Calculated properties

| Crystal | Symmetry | Case | Method | Bulk resistivity × MFP, c direction [10⁻¹⁶ Ω m²] |
|---|---|---|---|---|
| 1T-silicon ditelluride | - | in the unit cell of AsTe2 | GGA-PBEsol | 8.250 |
| AgPtZn2 | P4/mmm | - | r²SCAN | 9.272 |